Relaxed structures from a DFT study of Te on P's site next to a vacancy of Ga in GaP (F-43m)

They can include metastable forms and reference structures, such as a clean host or a free molecule. Learned potentials proposed many of the starting structures, and made any amorphous part.

A periodic cell (Ga127P127Te, charge -1, net moment 1 μB), relaxed in r2SCAN:
255
Lattice="-10.9039 10.9039 10.9039 10.9039 -10.9039 10.9039 10.9039 10.9039 -10.9039" pbc="T T T"
Te 12.097 9.334 -9.334
Ga 8.239 10.823 -8.1
P 9.652 9.428 -6.875
P 6.84 6.818 -6.818
P 12.268 6.794 -6.794
P 6.826 12.253 -6.818
Ga 5.471 5.468 -5.468
Ga 10.875 5.465 -5.465
Ga 16.343 5.455 -5.455
Ga 8.216 8.244 -5.498
Ga 13.595 8.196 -5.461
Ga 10.819 10.861 -5.484
Ga 5.451 16.353 -5.452
Ga 5.461 10.904 -5.448
Ga 8.172 13.618 -5.448
P 6.815 4.092 -4.091
P 12.257 4.094 -4.094
P 17.711 4.09 -4.09
P 4.094 6.815 -4.092
P 9.523 6.828 -4.096
P 14.98 6.821 -4.096
P 6.811 9.537 -4.085
P 4.087 12.265 -4.09
Ga 5.455 2.731 -2.731
Ga 10.902 2.727 -2.727
Ga 16.355 2.722 -2.722
Ga 2.73 5.457 -2.731
Ga 8.18 5.461 -2.734
Ga 13.622 5.453 -2.731
Ga 5.452 8.185 -2.728
Ga 10.901 8.175 -2.74
Ga 2.725 10.905 -2.725
Ga 8.171 10.906 -2.734
Ga 5.449 13.628 -2.726
P 6.815 1.365 -1.364
P 12.268 1.363 -1.363
P 17.718 1.359 -1.359
P 4.089 4.091 -1.365
P 9.539 4.091 -1.365
P 14.989 4.09 -1.366
P 1.363 6.815 -1.364
P 6.812 6.816 -1.364
P 12.263 6.816 -1.364
P 4.084 9.54 -1.359
P 9.539 9.541 -1.368
P 6.813 12.266 -1.36
P 4.087 14.989 -1.365
Ga 21.73 0.06 -0.06
Ga 2.792 19.013 -0.085
Ga 5.456 -0.001 0.001
Ga 10.906 -0.001 0.001
Ga 16.381 -0.02 0.021
Ga 2.723 2.735 0.002
Ga 8.18 2.728 -0.001
Ga 13.635 2.72 0.003
Ga 19.073 2.725 0.013
Ga 5.453 5.456 -0.001
Ga 10.905 5.45 -0.002
Ga 16.35 5.452 0.001
Ga 2.723 8.18 0.002
Ga 8.178 8.18 -0.005
Ga 13.626 8.176 -0.002
Ga -0.002 10.909 0.004
Ga 5.448 10.905 0.001
Ga 10.902 10.9 -0.005
Ga 2.715 13.635 0.003
Ga 8.181 13.624 0
Ga 5.465 16.339 -0.003
P 1.345 14.996 1.345
P 6.816 -1.364 1.364
P 12.27 -1.363 1.363
P 17.75 -1.375 1.375
P 4.109 1.387 1.358
P 9.541 1.363 1.363
P 15.001 1.357 1.363
P 20.417 1.364 1.386
P 1.36 4.092 1.365
P 6.823 4.098 1.362
P 12.268 4.086 1.363
P 17.71 4.092 1.366
P 4.088 6.816 1.364
P 9.543 6.817 1.362
P 14.989 6.816 1.364
P 1.361 9.542 1.365
P 6.814 9.541 1.363
P 12.265 9.539 1.362
P -1.365 12.272 1.363
P 4.084 12.267 1.362
P 6.822 14.983 1.366
P 4.109 17.697 1.356
P -1.252 17.779 1.476
Ga 5.447 -2.724 2.724
Ga 10.906 -2.726 2.726
Ga 16.38 -2.73 2.731
Ga 8.178 0.001 2.728
Ga 13.638 -0.005 2.728
Ga 0.003 2.718 2.727
Ga 5.465 2.742 2.729
Ga 10.905 2.725 2.728
Ga 16.364 2.712 2.735
Ga -2.726 5.447 2.728
Ga 13.63 5.449 2.728
Ga 2.726 5.452 2.728
Ga 8.183 5.458 2.727
Ga 0 8.178 2.726
Ga 5.452 8.178 2.727
Ga 10.903 8.179 2.726
Ga -2.725 10.909 2.724
Ga 2.723 10.906 2.728
Ga 8.175 10.904 2.726
Ga -0.003 13.644 2.729
Ga 5.444 13.631 2.725
Ga 2.691 16.365 2.708
Ga 2.792 0.086 2.795
P 6.811 -4.089 4.089
P 12.27 -4.088 4.088
P 4.109 -1.356 4.111
P 9.54 -1.366 4.088
P 15.001 -1.365 4.088
P 1.346 1.375 4.126
P 6.817 1.366 4.091
P 12.268 1.357 4.085
P -1.365 4.083 4.091
P 4.087 4.09 4.093
P 9.542 4.09 4.089
P 14.994 4.084 4.088
P -4.089 6.814 4.089
P 1.361 6.814 4.09
P 6.815 6.815 4.091
P 12.265 6.814 4.09
P -1.361 9.543 4.087
P 4.085 9.54 4.088
P 9.538 9.541 4.091
P 1.359 12.268 4.088
P 6.81 12.268 4.09
P -1.381 15 4.076
P 4.077 15 4.083
Ga 10.905 -5.449 5.449
Ga 13.637 -2.724 5.45
Ga 13.63 2.72 5.449
Ga -2.721 8.177 5.447
Ga -2.724 13.638 5.443
Ga 8.176 -2.728 5.453
Ga 5.465 0.003 5.469
Ga 10.904 -0.004 5.45
Ga 2.716 2.735 5.465
Ga 8.179 2.728 5.455
Ga -0.003 5.448 5.451
Ga 5.451 5.452 5.455
Ga 10.901 5.453 5.457
Ga 2.726 8.176 5.455
Ga 8.178 8.176 5.457
Ga 0.001 10.906 5.454
Ga 5.446 10.903 5.452
Ga 2.718 13.635 5.451
Ga 8.174 13.63 5.454
P 12.268 -6.811 6.811
P 9.54 -4.09 6.816
P 6.822 -1.366 6.825
P 12.268 -1.365 6.814
P 1.345 -1.344 6.812
P -1.364 1.372 6.826
P 4.087 1.365 6.819
P 9.54 1.356 6.811
P -4.091 4.089 6.815
P 1.359 4.098 6.827
P 6.813 4.089 6.815
P 12.263 4.077 6.806
P -1.362 6.815 6.814
P 4.09 6.816 6.82
P 9.538 6.814 6.821
P 14.99 6.811 6.814
P -4.081 9.542 6.806
P 1.364 9.541 6.818
P 6.806 9.538 6.812
P 12.263 9.539 6.812
P -6.815 12.269 6.813
P -1.365 12.269 6.813
P 4.085 12.27 6.814
P 9.535 12.264 6.818
Ga 10.901 -8.171 8.171
Ga 8.174 -5.454 8.178
Ga 5.444 -2.725 8.177
Ga 10.904 -2.725 8.178
Ga 2.715 -0.003 8.173
Ga 8.181 0 8.184
Ga -0.007 2.727 8.182
Ga 5.449 2.726 8.18
Ga 10.897 2.722 8.177
Ga -2.725 5.449 8.176
Ga 8.172 5.448 8.19
Ga 13.62 5.44 8.169
Ga 2.726 5.455 8.184
Ga -5.439 8.175 8.162
Ga 0.001 8.176 8.179
Ga 5.46 8.17 8.192
Ga 10.907 8.177 8.186
Ga -2.724 10.905 8.176
Ga 2.731 10.901 8.184
Ga 8.169 10.892 8.179
P 12.27 -9.533 9.533
P 9.535 -6.818 9.544
P 6.81 -4.09 9.54
P 4.084 -1.362 9.54
P 9.543 -1.364 9.545
P 1.361 1.365 9.543
P 6.813 1.36 9.542
P 12.265 1.361 9.539
P -1.363 4.093 9.548
P 4.087 4.09 9.543
P 9.54 4.078 9.532
P -4.087 6.813 9.538
P 1.364 6.819 9.547
P 12.25 6.778 9.529
P -6.795 9.546 9.517
P -1.363 9.541 9.541
P 4.097 9.541 9.548
P 9.513 9.518 9.54
P 6.826 6.819 9.555
Ga 10.902 -5.452 10.902
Ga 8.175 -2.725 10.904
Ga 5.448 -0.001 10.903
Ga 2.725 2.725 10.903
Ga 8.171 2.734 10.902
Ga 5.461 5.449 10.904
Ga 0 5.454 10.908
Ga 10.819 5.484 10.947
Ga -2.726 8.176 10.903
Ga 2.734 8.176 10.909
Ga 8.239 8.1 10.985
P 9.538 -4.09 12.267
P 6.814 -1.362 12.267
P -1.361 1.359 12.268
P 4.084 1.36 12.268
P 1.364 4.09 12.269
P 6.811 4.085 12.271
P -1.364 6.816 12.27
P 4.097 6.816 12.269
Ga 5.452 -2.727 13.63
Ga 2.723 -0.002 13.628
Ga 0.001 2.726 13.629
Ga 5.452 2.728 13.623
Ga -2.728 5.451 13.632
Ga 2.733 5.454 13.628
Ga 8.216 5.498 13.564
P 4.088 -1.364 14.992
P 1.363 1.364 14.993
P 6.812 1.364 14.992
P -1.364 4.088 14.995
P 4.094 4.092 14.993
Ga 2.726 -2.727 16.356
Ga -0.002 0.002 16.356
Ga 5.453 0.002 16.352
Ga 2.73 2.731 16.351
Ga 2.723 -0.001 19.073

A periodic cell (Ga127P127Te, charge -2), relaxed in r2SCAN:
255
Lattice="-10.9039 10.9039 10.9039 10.9039 -10.9039 10.9039 10.9039 10.9039 -10.9039" pbc="T T T"
Te 12.066 9.341 -9.341
Ga 8.221 10.839 -8.094
P 12.169 6.909 -6.909
P 9.635 9.444 -6.909
P 6.844 6.82 -6.82
Ga 5.477 5.472 -5.471
Ga 10.971 5.509 -5.509
Ga 13.564 8.094 -5.495
Ga 8.234 8.246 -5.509
Ga 10.82 10.839 -5.495
Ga 16.341 5.446 -5.446
Ga 5.461 10.905 -5.446
Ga 8.171 13.616 -5.446
Ga 5.449 16.355 -5.449
P 6.82 4.095 -4.095
P 12.26 4.091 -4.091
P 17.719 4.087 -4.086
P 4.096 6.815 -4.092
P 9.546 6.82 -4.118
P 6.816 9.534 -4.091
P 12.26 9.535 -4.114
P 4.086 12.266 -4.087
P 6.812 14.993 -4.086
P 4.086 17.716 -4.087
Ga 8.197 5.472 -2.752
Ga 10.901 8.176 -2.755
Ga 5.46 2.734 -2.734
Ga 10.914 2.731 -2.731
Ga 16.357 2.72 -2.72
Ga 13.63 5.446 -2.736
Ga 2.732 5.457 -2.731
Ga 5.456 8.188 -2.731
Ga 2.722 10.91 -2.72
Ga 8.171 10.905 -2.736
Ga 5.446 13.632 -2.72
P 6.815 1.365 -1.365
P 12.267 1.36 -1.36
P 17.718 1.359 -1.359
P 4.09 4.09 -1.365
P 9.541 4.092 -1.37
P 14.992 4.087 -1.36
P 1.364 6.815 -1.363
P 6.818 6.815 -1.37
P 12.264 6.815 -1.372
P 4.085 9.541 -1.36
P 9.54 9.539 -1.372
P 1.362 12.272 -1.358
P 6.812 12.266 -1.36
P 4.084 14.992 -1.359
Ga 21.734 0.061 -0.06
Ga 2.786 19.009 -0.06
Ga 5.455 -0.002 0.002
Ga 10.907 -0.002 0.002
Ga 16.377 -0.02 0.02
Ga 2.724 2.73 0.002
Ga 8.183 2.731 -0.006
Ga 13.635 2.72 0.003
Ga 19.072 2.727 0.013
Ga 0 5.45 -0.001
Ga 5.457 5.457 -0.006
Ga 10.907 5.453 -0.009
Ga 16.351 5.452 0.002
Ga 2.723 8.182 0.002
Ga 8.179 8.181 -0.009
Ga 13.624 8.175 -0.009
Ga -0.004 10.913 0.005
Ga 5.445 10.91 0.003
Ga 10.9 10.899 -0.009
Ga 8.178 13.626 0.002
Ga 2.706 13.652 0.02
Ga 5.452 16.347 0.013
P 6.815 -1.365 1.365
P 12.269 -1.365 1.365
P 17.744 -1.369 1.369
P 4.103 1.377 1.362
P 9.54 1.364 1.362
P 14.997 1.358 1.364
P 20.41 1.368 1.38
P 1.36 4.089 1.365
P 6.821 4.096 1.361
P 12.266 4.089 1.361
P 17.708 4.095 1.368
P -1.363 6.813 1.366
P 4.089 6.815 1.362
P 9.542 6.817 1.359
P 1.361 9.544 1.365
P 6.814 9.541 1.361
P 12.264 9.539 1.36
P -1.364 12.276 1.365
P 4.084 12.272 1.364
P 1.356 15.018 1.369
P 6.82 14.982 1.368
P 4.094 17.685 1.38
P -1.269 17.813 1.46
Ga 5.436 -2.724 2.725
Ga 10.905 -2.726 2.726
Ga 16.385 -2.728 2.728
Ga 8.176 0.001 2.726
Ga 13.638 -0.005 2.729
Ga 0.001 2.71 2.725
Ga 5.461 2.736 2.727
Ga 10.905 2.726 2.726
Ga 16.355 2.721 2.736
Ga -2.726 5.446 2.73
Ga 2.727 5.45 2.726
Ga 8.182 5.457 2.725
Ga 13.626 5.453 2.727
Ga 0 8.179 2.726
Ga 5.451 8.179 2.726
Ga 10.903 8.178 2.725
Ga 2.72 10.913 2.729
Ga 8.178 10.901 2.727
Ga 5.446 13.63 2.736
Ga -0.003 13.659 2.728
Ga 2.786 0.061 2.799
Ga 2.661 16.399 2.81
P 6.806 -4.091 4.091
P 12.27 -4.087 4.087
P 4.094 -1.38 4.123
P 9.538 -1.366 4.088
P 15.001 -1.365 4.089
P 1.345 1.368 4.123
P 6.813 1.36 4.092
P 12.267 1.358 4.086
P 17.714 1.364 4.086
P -1.366 4.081 4.091
P 4.086 4.087 4.092
P 9.54 4.089 4.09
P 14.987 4.091 4.089
P -4.09 6.814 4.089
P 1.36 6.813 4.088
P 6.814 6.815 4.09
P 12.264 6.816 4.091
P -1.362 9.545 4.087
P 4.084 9.541 4.086
P 9.541 9.538 4.091
P -4.086 12.274 4.089
P 1.36 12.276 4.089
P 6.817 12.261 4.089
P -1.358 15.022 4.084
P 4.089 14.989 4.086
Ga 10.905 -5.447 5.447
Ga -2.722 8.179 5.447
Ga -5.447 10.91 5.447
Ga -2.707 13.656 5.433
Ga 8.171 -2.73 5.451
Ga 13.638 -2.723 5.451
Ga 5.452 -0.013 5.461
Ga 10.902 -0.003 5.451
Ga 2.713 2.727 5.461
Ga 8.175 2.724 5.453
Ga 13.628 2.722 5.452
Ga -0.004 5.446 5.451
Ga 5.449 5.45 5.453
Ga 10.9 5.453 5.459
Ga 2.722 8.177 5.451
Ga 8.178 8.174 5.459
Ga 0.003 10.913 5.451
Ga 5.447 10.902 5.452
Ga 2.726 13.64 5.458
Ga 8.176 13.628 5.455
P 12.269 -6.808 6.808
P 4.089 -4.086 6.819
P 9.54 -4.089 6.815
P 6.82 -1.367 6.826
P 12.268 -1.363 6.816
P -1.361 1.364 6.819
P 4.084 1.359 6.816
P 9.54 1.358 6.813
P 1.358 4.095 6.826
P 6.812 4.087 6.815
P 12.262 4.078 6.809
P -1.364 6.814 6.815
P 4.083 6.815 6.813
P 9.538 6.813 6.823
P -4.082 9.543 6.808
P 1.362 9.543 6.816
P 6.804 9.536 6.809
P 12.264 9.539 6.815
P -6.814 12.269 6.814
P -1.363 12.274 6.812
P 4.088 12.264 6.817
P 9.537 12.264 6.817
Ga 10.903 -8.168 8.168
Ga 8.176 -5.454 8.18
Ga 5.446 -2.736 8.178
Ga 10.903 -2.724 8.178
Ga 2.706 -0.02 8.156
Ga 8.178 -0.002 8.182
Ga -0.011 2.721 8.178
Ga 5.446 2.72 8.176
Ga 10.893 2.726 8.183
Ga 8.171 5.446 8.192
Ga 13.616 5.443 8.177
Ga -2.729 5.451 8.18
Ga 2.724 5.452 8.182
Ga -5.442 8.177 8.168
Ga 0.001 8.178 8.178
Ga 5.451 8.168 8.183
Ga 10.905 8.179 8.194
Ga -2.721 10.91 8.173
Ga 2.731 10.901 8.184
Ga 8.169 10.891 8.177
P 12.268 -9.526 9.527
P 9.537 -6.817 9.544
P 6.817 -4.089 9.546
P 4.084 -1.364 9.536
P 9.543 -1.363 9.546
P 1.362 1.358 9.536
P 6.812 1.361 9.542
P -1.364 4.091 9.546
P 4.086 4.087 9.542
P 9.543 4.085 9.54
P -4.091 6.812 9.544
P 1.363 6.818 9.546
P 6.81 6.818 9.54
P 12.249 6.781 9.536
P -6.801 9.542 9.527
P -1.364 9.542 9.54
P 4.094 9.54 9.546
P 9.506 9.524 9.536
Ga 8.178 -2.727 10.907
Ga 5.445 -0.003 10.898
Ga 2.722 2.72 10.898
Ga 8.171 2.736 10.903
Ga 5.461 5.446 10.903
Ga -0.001 5.453 10.907
Ga -2.728 8.178 10.903
Ga 2.735 8.175 10.909
Ga 10.82 5.495 10.969
Ga 8.221 8.094 10.969
P 4.084 -4.086 12.267
P 6.814 -1.361 12.267
P -1.36 1.358 12.267
P 4.085 1.36 12.267
P 1.364 4.089 12.267
P 6.816 4.091 12.274
P -1.365 6.816 12.27
P 4.097 6.815 12.269
Ga 5.451 -2.726 13.628
Ga 2.723 -0.002 13.626
Ga 8.179 0.009 13.627
Ga 0 2.726 13.628
Ga 5.456 2.731 13.62
Ga -2.733 5.453 13.634
Ga 2.734 5.453 13.627
Ga 8.234 5.509 13.562
P 4.089 -1.362 14.993
P 1.364 1.364 14.993
P -1.364 4.089 14.993
P 4.096 4.092 14.993
Ga 2.727 -2.726 16.358
Ga 0 0.001 16.358
Ga 2.732 2.731 16.351
Ga 2.724 -0.002 19.078
